| Compound | Space group | Theory | Mixing energy relative to Ag5PS4Cl2 and Ag5PS4I2 in the Amm2 structure [meV/atom] |
|---|---|---|---|
| Ag10P2S8I3Cl | Cm, no. 8 | PBE | -0.806 |